e + Ge(O)H → H + GeO+ + 2e (dissociative ionization, gas phase) / ωB97M-V//ωB97X-D3(BJ) (remark: not checked against measurements) / 0 K thermochemical limit for the reaction 11.30 eV